DFT results

| Crystal | Symmetry | Theory | Remark | Energy difference ΔE with respect to the P41 phase [meV/atom] |
|---|---|---|---|---|
| Te | P21 | MACE-MPA-0+D3(BJ) (machine-learned potential) | doubtful | 77.85 |